r²SCAN+rVV10 with HSE06 band edges gives Pm-3m HfIr3(110) on Fd-3m La2Zr2O7(110) (remark: this method failed a lab check: a barrier's change between two metals on one substrate) a Φ<sub>Bn</sub> of 1.98 eV and a Φ<sub>Bp</sub> of 3.57 eV. HSE06 + SOC gives CdS0.4375Te0.5625/InAs0.25Sb0.75 on In0.5Ga0.5Sb(110) (remark: a layer has next to no gap; this method failed a lab check: barrier for electrons) a CBO (second layer − the first layer) of -0.153 eV. r²SCAN with hybrid band edges gives gallium nitride covered by Al<sub>0.9</sub>Si<sub>0.1</sub>O<sub>1.13</sub>N<sub>0.28</sub> (remark: a learned potential made the glass; this method failed a lab check: barrier for electrons) an electron tunneling barrier of 2.306 eV. HSE06 gives a cubic gallium phosphide (111)A/cubic gallium arsenide (111)B heterostructure, coincidence cell 4 (remark: not checked against measurements) a VBO (film − the substrate) of -0.51 eV and a CBO (film − the substrate) of 0.37 eV. r2SCAN gives the trimolybdenum silicide–aluminum nitride (10-10) interface a specific interfacial energy of 2.35 J m⁻². r²SCAN+rVV10 predicts that a cubic niobium monoxide (100)/cubic rubidium oxide (100) junction has a shortest interatomic distance across the interface of 3.31 Å and a dipole-induced potential shift at the interface of 1.92 eV. r²SCAN with HSE06 band edges gives largely disordered PdZr on zirconia, with 7 interfacial O atoms per nm² (remark: a learned potential made the glass; doubtful) a Φ<sub>Bp</sub> of 4.172 eV. r²SCAN+rVV10 with HSE06 band edges predicts that an orthorhombic Cu<sub>2</sub>MgSiSe<sub>4</sub>(110)/orthorhombic indium phosphate (010) heterostructure has a VBO (film − the substrate) of 3.03 eV and a CBO (film − the substrate) of 0.62 eV. r²SCAN+rVV10 gives an orthorhombic Cu<sub>2</sub>HgSiSe<sub>4</sub>(010)/hexagonal BaAgP(0001) junction a work of separation of 0.68 J m⁻², a shortest interatomic distance across the interface of 3.12 Å and a dipole-induced potential shift at the interface of 3.14 eV. r2SCAN gives HfSi on Si(110), with segregated Se a specific interfacial energy of 1.27 J m⁻². r²SCAN+rVV10 gives gold(001) bonded to MnP-structured platinum silicide (210) a work of separation of 2.34 J m⁻², an effective work of adhesion min(W<sub>sep</sub>, 2γ_metal) of 2.34 J m⁻², a θ<sub>c</sub> of 47 degrees and a vertical distance across the interface of 1.59 Å. dielectric-dependent PBE0 predicts that amorphous Ga0.7In0.3O1.09N0.27 on GaN (remark: a learned potential made the glass) has a theoretical gate dielectric bandgap of 2.667 eV. dielectric-dependent PBE0 gives amorphous Si0.6Al0.4O1.8 on Ge (remark: a learned potential made the glass; this method failed its lab check) a theoretical gate dielectric bandgap of 8.709 eV. r²SCAN+rVV10 gives a tetragonal Hf<sub>3</sub>Si<sub>2</sub>(111)/cubic lanthanum oxide (110) junction a shortest interatomic distance across the interface of 1.98 Å and a dipole-induced potential shift at the interface of 2.64 eV. r²SCAN+rVV10 gives an orthorhombic disilicon dinitride oxide (010)/trigonal SrMg<sub>2</sub>Bi<sub>2</sub>(10-11) junction a work of separation of 1.62 J m⁻², a shortest interatomic distance across the interface of 2.05 Å and a dipole-induced potential shift at the interface of 1.15 eV. r²SCAN+rVV10 predicts that a tetragonal copper indium telluride (110)/cubic cadmium selenide (110) heterostructure (remark: this method missed its lab check) has a CBO (film − the substrate) of 0.59 eV. r²SCAN+rVV10 gives platinum(111) bonded to MnP-structured platinum silicide (111) a vertical distance across the interface of 1.73 Å. r2SCAN gives Pt3Nb on amorphous SiO2 (remark: a learned potential made the glass) an effective work function of the metal on the dielectric of 4.728 eV, a work function of the metal surface exposed by separating the interface of 4.839 eV and an unrelaxed work of separation of 0.776 J m⁻². r²SCAN+rVV10 predicts that a tetragonal silver aluminum telluride (110)/rhombohedral barium hexafluorostannate (01-12) junction has a work of separation of 0.44 J m⁻², a shortest interatomic distance across the interface of 1.78 Å and a dipole-induced potential shift at the interface of 0.00 eV. r2SCAN gives B in place of Si at the interface of WSi2(110) on Si(001) (1.12×10¹⁴ per cm²) (remark: an idealized interface; this method failed its lab check) an n-type Schottky barrier Φ<sub>Bn</sub> of 0.56 eV and a φ<sub>B</sub>,p of 0.22 eV. r2SCAN gives crystalline NbZr on zirconia (remark: a learned potential made the glass) a work function of the metal surface exposed by separating the interface of 3.353 eV and an unrelaxed work of separation of 3.640 J m⁻². r²SCAN+rVV10 with HSE06 band edges gives Fm-3m PbSe(110) on P63/m Ba4Ta2O9(0001) a VBO (film − the substrate) of 2.60 eV. r²SCAN+rVV10 predicts that a rhombohedral titanium(III) oxide (0001)/cubic potassium sulfide (111) junction (remark: this method failed a lab check: work of separation) has a work of separation of 1.59 J m⁻². r²SCAN+rVV10 predicts that a cubic PtIn<sub>2</sub>(111)/cubic lithium zinc phosphide (110) junction (remark: this method failed a lab check: work of separation) has a work of separation of 1.01 J m⁻².